Computed values

halite-structured Al0.67Sc0.33N with a cation-site Hf occupancy of 8.33% and an anion-site C occupancy of 8.33% (relaxed lattice parameters and positions (zero stress), one Al28Sc16Hf4C4N44 SQS, no configurational averaging) was studied in HSE06 on r²SCAN+rVV10 geometries (remark: not checked against measurements), where its valence-band maximum relative to that of the wurtzite phase, aligned at the anions equals 0.45 eV and its conduction band minimum relative to that of the wurtzite phase, anion-aligned equals -1.19 eV.

Within HSE06 on r²SCAN+rVV10 geometries, zb-GaN:Mg,W with Mg on 6.25% and W on 2.08% of cation sites (relaxed lattice parameters and positions (zero stress), one Ga44Mg3WN48 SQS, no configurational averaging) (remark: not checked against measurements) is found to have a valence-band maximum relative to that of the wurtzite phase, aligned at the anions of -0.09 eV and a conduction band minimum relative to that of the wurtzite phase, anion-aligned of 0.19 eV.

Within HSE06 on r²SCAN+rVV10 geometries, rock salt AlN with Mg on 12.5% of the cation sites and W on 4.17% of the cation sites (stress-free, one quasi-random Al40Mg6W2N48 cell) (remark: not checked against measurements) is found to have a valence-band maximum relative to that of the wurtzite phase, aligned at the anions of 0.18 eV and a conduction band minimum relative to that of the wurtzite phase, anion-aligned of -0.28 eV.

layered hexagonal (held flat) AlN with B on 12.5% of the cation sites and Gd on 12.5% of the cation sites (stress-free, one quasi-random Al36B6Gd6N48 cell) was studied in HSE06 on r²SCAN+rVV10 geometries (remark: not checked against measurements; 4f levels left out), where its valence-band maximum relative to that of the wurtzite phase, aligned at the anions equals 0.47 eV and its conduction band minimum relative to that of the wurtzite phase, anion-aligned equals -0.08 eV.

Within HSE06 on r²SCAN+rVV10 geometries, zinc blende GaN with Sr on 4.17% of the cation sites and Zr on 4.17% of the cation sites (stress-free, one quasi-random Ga44Sr2Zr2N48 cell) (remark: not checked against measurements) is found to have a valence-band maximum relative to that of the wurtzite phase, aligned at the anions of 0.41 eV and a conduction band minimum relative to that of the wurtzite phase, anion-aligned of -0.17 eV.

zb-GaN:Zn,Ge with Zn on 16.7% and Ge on 16.7% of cation sites (relaxed lattice parameters and positions (zero stress), one Ga32Zn8Ge8N48 SQS, no configurational averaging) was studied in HSE06 on r²SCAN+rVV10 geometries (remark: not checked against measurements), where its valence-band maximum relative to that of the wurtzite phase, aligned at the anions equals -0.36 eV and its conduction band minimum relative to that of the wurtzite phase, anion-aligned equals -0.06 eV.

Within HSE06 on r²SCAN+rVV10 geometries, rock salt Zn0.67Mg0.33O with uncompensated vacancies on 4.17% of the O sites (relaxed lattice parameters and positions (zero stress), one Zn32Mg16O46 SQS, no configurational averaging) (remark: not checked against measurements) is found to have a valence-band maximum relative to that of the wurtzite phase, aligned at the anions of 1.70 eV and a conduction band minimum relative to that of the wurtzite phase, anion-aligned of 0.38 eV.

Within HSE06 on r²SCAN+rVV10 geometries, rock salt ZnS with Mg on 50% of the cation sites (stress-free, one quasi-random Zn24Mg24S48 cell) (remark: not checked against measurements) is found to have a valence-band maximum relative to that of the wurtzite phase, aligned at the anions of 0.47 eV and a conduction band minimum relative to that of the wurtzite phase, anion-aligned of -1.71 eV.

Within HSE06 on r²SCAN+rVV10 geometries, rock-salt AlN doped with 8.33 at.% Fe (cation basis) (relaxed lattice parameters and positions (zero stress), one Al44Fe4N48 SQS, no configurational averaging) (remark: not checked against measurements; an electronic state is unsure) is found to have a valence-band maximum relative to that of the wurtzite phase, aligned at the anions of 0.53 eV and a conduction band minimum relative to that of the wurtzite phase, anion-aligned of -0.63 eV.

Within HSE06 on r²SCAN+rVV10 geometries, zinc blende AlN with Mg on 25% of the cation sites and Zr on 25% of the cation sites (stress-free, one quasi-random Al24Mg12Zr12N48 cell) (remark: not checked against measurements) is found to have a valence-band maximum relative to that of the wurtzite phase, aligned at the anions of 0.35 eV and a conduction band minimum relative to that of the wurtzite phase, anion-aligned of -0.83 eV.

Within HSE06 on r²SCAN+rVV10 geometries, B/Y co-doped rocksalt AlN with 8.33% B and 8.33% Y on the cation sites (relaxed lattice parameters and positions (zero stress), one Al40B4Y4N48 SQS, no configurational averaging) (remark: not checked against measurements) is found to have a valence-band maximum relative to that of the wurtzite phase, aligned at the anions of 0.48 eV and a conduction band minimum relative to that of the wurtzite phase, anion-aligned of -0.14 eV.

zinc blende ZnO with Sc on 12.5% of the cation sites and compensating vacancies on 6.25% of the cation sites (stress-free, one quasi-random Zn39Sc6O48 cell) was studied in HSE06 on r²SCAN+rVV10 geometries (remark: not checked against measurements), where its valence-band maximum relative to that of the wurtzite phase, aligned at the anions equals 0.18 eV and its conduction band minimum relative to that of the wurtzite phase, anion-aligned equals -0.11 eV.